{"compound": "TiPbN2", "space_group": "P-6m2", "method": "DFT (PBE)", "formation energy [eV per atom]": 0.2}
{"compound": "TiSrO3", "space_group": "Amm2", "system": "under biaxial strain of -2% in the (010) plane", "measured": "unstrained TiSrO3 (Pm-3m): static permittivity = 320 (bulk, paraelectric)", "method": "DFT (PBE)", "static dielectric constant": 155}
{"compound": "MoZrN2", "space_group": "P-3m1", "method": "LAK", "density of states within about 0.2 eV of the Fermi level [states/eV per atom]": 0.291, "mean Fermi velocity [10⁵ m/s]": 3.728}
{"compound": "In2NP", "space_group": "P4/mmm", "method": "DFT-LDA", "density of states within about 0.2 eV of the Fermi level [states/eV per atom]": 0.409, "mean Fermi velocity [10⁵ m/s]": 5.222}